Simulation summary

[hybrid DFT (HSE06)] LaPtSb [P6₃mc]: E_f = -1.40 eV atom⁻¹
[DFT (r2SCAN)] MgO₃Pt [R3̄]: high-frequency dielectric constant ε∞ (r2SCAN) = 5.34
[r²SCAN0] AlF₄Rb [P4/mbm]: E_f = -3.75 eV atom⁻¹
[r²SCAN+rVV10] Cs3Sc2Br9 [P-3m1]: crystallographic density Dx = 4.28 g/cm^3, cohesive energy per atom = 3.78 eV atom⁻¹
[hybrid DFT (HSE06)] HoNaO₂ [R3̄m] (remark: 4f levels left out): computed band gap Eg = 6.03 eV
[r²SCAN+rVV10] Cl₂F₅Fe₂Rb [P4/mbm]: E_f = -2.38 eV atom⁻¹
[DFT (r2SCAN)] B₂FLi₃O₄ [P1̄]: mean atomic volume = 9.4 Å3/atom
[DFT (r2SCAN)] EuN₅Ta₄ [P6₃/mmc]: crystallographic density Dx = 13.74 g/cm^3, energy relative to competing phases = 82 meV atom⁻¹, cohesive energy per atom = 7.09 eV atom⁻¹, Fermi-level density of states = 0.23 per eV per atom
[DFT-PBE] O₄Tl₂W [C2]: crystallographic density Dx = 7.20 g/cm^3, energy relative to competing phases = -170 meV atom⁻¹, cohesive energy per atom = 5.22 eV atom⁻¹ [experiment: O4Tl2W (hexagonal): density 7.854 g/cm³]
[G0W0@r²SCAN] CsRbS [F4̄3m]: computed direct–fundamental quasiparticle gap difference (G₀W₀, electron–hole interaction neglected) = 0.48 eV
[DFT (r2SCAN)] L10 CoPt [P4/mmm]: computed band gap Eg = 0.00 eV [experiment: CoPt (phase not stated): band gap 0 eV (metallic, no gap)]
[HSEsol] RbCu2Br3 [Cmcm]: computed Eg (direct) = 3.26 eV, crystallographic density Dx = 4.50 g/cm^3, energy relative to competing phases = -9 meV atom⁻¹
[hybrid DFT (HSE06)] Ca3Si2P4 [P21/c]: computed Eg (direct) = 1.53 eV
[r²SCAN+D4] Cl₃I [P1̄]: crystallographic density Dx = 3.17 g/cm^3, energy relative to competing phases = -76 meV atom⁻¹ [experiment: density 3.19 g/cm³]
[DFT (r2SCAN)] FePt₃V₂ [C2/m]: mean atomic volume = 14.2 Å3/atom
[DFT-PBE] CrFeLi₂O₄ [P2/c]: crystallographic density Dx = 4.28 g/cm^3, energy relative to competing phases = 15 meV atom⁻¹, cohesive energy per atom = 4.91 eV atom⁻¹
[hybrid DFT (HSE06)] As₂S₃ [C2]: computed Eg (direct) = 2.27 eV [experiment: As2S3 (phase not stated): smallest direct gap 2.8 eV (single crystal, absorption)]
[r²SCAN+rVV10] AgCuF4 [P21/c]: largest atomic magnetic moment = 1.01 μB, μ0M = 0.33 T, modulus of the electron spin polarization P(EF) = 100 %, energy change from FM to the most stable non-FM ordering = 16 meV per magnetic atom
[r²SCAN+rVV10] HgTe [Cmce]: crystallographic density Dx = 8.48 g/cm^3, energy relative to competing phases = 72 meV atom⁻¹, cohesive energy per atom = 1.71 eV atom⁻¹ [experiment: HgTe (F-43m): density 8.17 g/cm³, cohesive energy 1.65 eV per atom]
[DFT (r2SCAN)] LaN₃W [R3c]: crystallographic density Dx = 9.34 g/cm^3, cohesive energy per atom = 6.47 eV atom⁻¹
[DFT-PBE] AlLiOsTa [F4̄3m]: crystallographic density Dx = 11.43 g/cm^3, energy relative to competing phases = -19 meV atom⁻¹, cohesive energy per atom = 5.77 eV atom⁻¹, Fermi-level density of states = 0.71 per eV per atom
[G0W0@r²SCAN (with r²SCAN's spin-orbit coupling added)] AgF₄Na [I4/mcm]: computed direct QP gap (G₀W₀+SOC) = 5.25 eV, computed offset of the smallest direct gap above the band gap in G0W0 with SOC = 0.07 eV
[r²SCAN+D3] NV₂ [Pmmn]: largest atomic magnetic moment = 0.51 μB, μ0M = 0.00 T, modulus of the electron spin polarization P(EF) = 0.0 %, energy change from FM to the most stable non-FM ordering = -8 meV per magnetic atom
[DFT (r2SCAN)] MnO₆TaVZn [R3]: largest atomic magnetic moment = 4.01 μB, μ0M = 0.00 T